HSE06 hybrid DFT predicts that ScWN3 (space group R3c) has a volume of 11.5 Å³/atom. r2SCAN meta-GGA predicts that Lu<sub>2</sub>CuO<sub>4</sub> (space group I4/mmm, no. 139) has a volume of 11.7 Å³/atom. DFT (PBEsol) gives Rb<sub>4</sub>K<sub>8</sub>SbAsBi<sub>2</sub> (space group Imm2, no. 44) a volume of 44.1 Å³/atom. HSE06 hybrid DFT gives Zr<sub>2</sub>Au<sub>4</sub>Cd<sub>3</sub> (space group C2/m, no. 12) a volume of 19.4 Å³/atom. vdW-DF3-opt2 predicts that V2ReS6 (space group No. 8) has a volume of 16.7 Å³/atom. DFT (PBEsol) gives NiGaF<sub>6</sub> (space group R-3, no. 148) (FM state) a volume of 11.2 Å³/atom. BEEF-vdW gives CoSc<sub>2</sub>O (space group R-3m, no. 166) a volume of 13.9 Å³/atom. HSE06 hybrid DFT gives InGa<sub>3</sub>BP<sub>5</sub> (space group R3m, no. 160) (-2.25% biaxial strain parallel to (11-20)) (remark: doubtful: the cell may not be fully relaxed) a volume of 19.0 Å³/atom. DFT (PBEsol) predicts that Sc<sub>5</sub>IrIn<sub>4</sub> (space group P4/mmm, no. 123) (-1% biaxial strain parallel to (001)) has a volume of 20.5 Å³/atom. r2SCAN meta-GGA gives InGaAl2BSb5 (space group Cm, monoclinic) a volume of 27.9 Å³/atom. HSE06 hybrid DFT predicts that Ti2WAl2 (space group C2/m) (+1.2% biaxial strain in the (001) plane) has a volume of 16.2 Å³/atom. MACE-MPA-0 (machine-learned potential) predicts that Y8GaSb3Te4 (space group R-3m) has a volume of 29.5 Å³/atom. EAM (force field) predicts that MgFePd<sub>6</sub> (space group Cmmm, no. 65) has a volume of 15.0 Å³/atom. r2SCAN meta-GGA gives PbTi<sub>2</sub>NbO<sub>6</sub> (space group Fm-3m, no. 225) (pressure: 8 GPa) (remark: doubtful: a missing or small moment may come from starting with too little spin, or none) a volume of 11.2 Å³/atom. DFT (PBEsol) predicts that Pb<sub>3</sub>CdSe<sub>4</sub> (space group P4/mmm, no. 123) (chemically ordered, P4mm) has a volume of 27.0 Å³/atom. HSE06 hybrid DFT predicts that CsNa<sub>2</sub>As (space group R-3m, no. 166) has a volume of 34.6 Å³/atom.